Calculated properties

Cs2ScTlCl6 [Fm-3m], -0.8% biaxial strain in the (001) plane; LDA; hole mass (harmonic mean over directions) 0.575 m_e; energy relative to the unstrained cell 0.893 meV/atom; mean in-plane stress, positive in tension -0.598 GPa